Computed values

Formula & Case & Theory & Remark & Vertical emission energy if radiative (electron capture at charge +2) [eV] & Vertical photoionization energy (electron release from charge +1) [eV] \\
\hline
baddeleyite-type hafnia & Ti at an interstitial site ($\mathrm{Ti_{i}}$), spin state with total moment 0 μB for defect charge +2 and 1 μB for defect charge +1 & HISS & the spin is unsure; a lower electronic state was found; such values missed their lab check & 0.86 & 2.65 \\